Simulation summary

1. Fr₂TlScCl₆ (Fm-3m): PBEsol+SOC average electron effective mass 1.15 m_0
2. ordered Hg₀.₅Zn₀.₅Se₀.₇₅S₀.₂₅ (C2): r²SCAN+D3(BJ)-ATM average electron effective mass 0.06 m_0
3. Zn4S3Te (Cm): PBEsol average electron effective mass 0.15 m_0
4. Sr₂CN₂F₂ (P-3m1): optB88-vdW average electron effective mass 0.58 m_0
5. BaAu₂SnSe₄ (I222): LDA average electron effective mass 0.36 m_0
6. Cs₂Cd₂SPo₂ (C2/m): r²SCAN+SOC average electron effective mass 0.16 m_0
7. InAl₂P₂As (P3m1): MVS average electron effective mass 0.34 m_0
8. PbMgSnS₃ (Imm2): AM05 average electron effective mass 0.24 m_0